At the DFT-r2SCAN level, Ir₆ZnZr₅ (space group Immm) shows a bare conduction-electron plasma energy Ep of 4.27 eV, a lowest principal unscreened plasma frequency of 3.17 eV, a lowest plasmon frequency of 14.04 eV, a solar absorptance of an opaque sample of 42 %, a VLT (10 nm film) of 21 % and a spectral extent of optical hyperbolicity of 0.00 eV. At the DFT-r2SCAN level, NiPdV₂ (space group P4/mmm) shows a bare conduction-electron plasma energy Ep of 4.41 eV, a lowest principal unscreened plasma frequency of 4.06 eV, a lowest plasmon frequency of 11.45 eV, a solar absorptance of an opaque sample of 38 %, a VLT (10 nm film) of 15 % and a spectral extent of optical hyperbolicity of 0.00 eV. According to DFT-r2SCAN, Sc3MgCu2 (space group P4/mmm) has a bare conduction-electron plasma energy Ep of 4.17 eV, a lowest principal unscreened plasma frequency of 3.68 eV, a lowest plasmon frequency of 12.69 eV, a −ε1/ε2 at 633 nm of 0.47, a solar absorptance of an opaque sample of 40 % and a VLT (10 nm film) of 40 %. At the DFT-r2SCAN level, Ag₈Al₄Y (space group I4/mmm) shows a bare conduction-electron plasma energy Ep of 4.75 eV, a lowest principal unscreened plasma frequency of 4.62 eV, a lowest plasmon frequency of 10.65 eV, a −ε1/ε2 at 633 nm of 0.76, a solar absorptance of an opaque sample of 33 % and a VLT (10 nm film) of 31 %. According to DFT-r2SCAN, Ir₄RuW₅ (space group P4/mmm) has a bare conduction-electron plasma energy Ep of 6.88 eV, a lowest principal unscreened plasma frequency of 4.97 eV, a lowest plasmon frequency of 14.49 eV, a solar absorptance of an opaque sample of 37 %, a VLT (10 nm film) of 14 % and a spectral extent of optical hyperbolicity of 0.00 eV. At the DFT-r2SCAN level, Au₄Pd₂Sr (space group I4/mmm) shows a bare conduction-electron plasma energy Ep of 3.83 eV, a lowest principal unscreened plasma frequency of 3.06 eV, a −ε1/ε2 at 633 nm of 0.27, a solar absorptance of an opaque sample of 41 %, a VLT (10 nm film) of 29 % and a spectral extent of optical hyperbolicity of 0.00 eV. At the DFT-r2SCAN level, AgCaIn₄ (space group Cmcm) shows a bare conduction-electron plasma energy Ep of 4.65 eV, a lowest principal unscreened plasma frequency of 4.01 eV, a lowest plasmon frequency of 11.15 eV, a −ε1/ε2 at 633 nm of 0.74, a solar absorptance of an opaque sample of 26 % and a VLT (10 nm film) of 17 %.